Computed values

Within r2SCAN ΔSCF on r2SCAN+rVV10 geometries, a Zr atom (in C9H17N2Zr; bonded to 2 N and 5 C, and to 2 O of the surface) of the adsorbed product of the step O-H* + ZrCp(NMe2)3 → O-Zr(C5H5)(NMe2)2* + HNMe2 on amorphous HfO2 surface at a coverage of 6.7 OH per nm² (at a coverage of 0.84/nm²) (remark: not checked against measurements; one small patch, and a learned potential made the glass; the product may have lower forms; less sure for a transition metal in a compound) is found to have a Zr 3d5/2 chemical shift relative to Zr bonded to 3 N and 5 C in gaseous cyclopentadienyltris(dimethylamido)zirconium of -0.01 eV, an initial-state part of the Zr 3d5/2 shift (relative to Zr bonded to 3 N and 5 C in gaseous ZrCp(NMe2)3) of 0.72 eV and a final-state (screening) part of the Zr 3d5/2 shift (relative to Zr bonded to 3 N and 5 C in gaseous ZrCp(NMe2)3) of -0.73 eV.
the gas-phase proton-transfer reaction SiCl3OCH3 + CH3OH → SiCl2(OCH3)2 + HCl was studied in r2SCAN-D4//ωB97X-D3(BJ), where its enthalpy change of the reaction at 298 K equals -27.3 kJ mol⁻¹.
Within r²SCAN, an O atom (neighbours In at 2.14 Å (which has 6 O), In at 2.17 Å (5 O), In at 2.20 Å (6 O), Zn at 2.38 Å (5 O); 2.68 Å from the defect) at interstitial H (charge -1; as H on metal; nearest metals Zn at 1.7 Å, In at 1.9 Å, Zn at 2.6 Å, In at 3.2 Å and In at 3.3 Å) in amorphous In-Ga-Zn-O (In:Ga:Zn = 5:1:3) (remark: such values missed their lab check; a learned potential made the glass; usually not the lowest form at this charge; includes a lasting rearrangement of the glass) is found to have an electric quadrupole coupling constant C_Q of the O-17 nucleus of 3.86 MHz and an asymmetry ηQ of the quadrupole coupling tensor of 0.52.
an interstitial Sb impurity in a-Si:H with hydrogen concentration of 10 at.% (εF = Eg/2, referenced to the VBM) was studied in PBEsol on r2SCAN geometries (remark: not checked against measurements; a learned potential made the glass; no lower charge was tried; the cell was lower at charge 0, which isn't counted; this method may prefer other sites), where its charge state with the lowest formation energy equals -1 e.
(001)-oriented polar orthorhombic Hf0.5Zr0.5O2 (space group Pca2_1) between short-circuited titanium-terminated TiN(111) electrodes (8 cation planes thick, ordered alloy, rock-salt TiN strained to fit the film, abrupt single-domain model, polarization counted from cubic fluorite, with Nb in place of all the outermost cations and 1/2 O added for each outermost cation at its top interface, polarized toward the top interface) was studied in r2SCAN+rVV10 (remark: not checked against measurements), where its normal component of the electric field within the film (negative if directed against the polarisation) equals 2.0 MV/cm.
the transition state for S diffusion into Si-terminated PtSi(011) (b < a < c convention, 1.3 S/nm², between the global surface minimum and the most stable site in the first 2.37 Å) was studied in rev-vdW-DF2 (remark: the saddle leads to a state with a displaced host atom), where its maximal displacement magnitude among host atoms equals 1.53 angstrom and its host strain energy E_strain equals 3.61 eV.
the reaction iPr-amd* → CH3CH(CH3)NC(CH2)NCH(CH3)CH3* + H* on Co/Si-terminated CoSi2(110) (iPr-amd: N,N'-diisopropylacetamidinate) was studied in optB88-vdW//rev-vdW-DF2 (remark: not checked against measurements), where its reaction energy with each species adsorbed separately equals 0.49 eV.
Within ωB97M-V without VV10//ωB97X-D3(BJ), gaseous NbF5(NMe3) (name: pentafluoro(trimethylamine)niobium) (remark: not checked against measurements) is found to have a mean static electronic polarizability volume α′ of 13.1 Å³.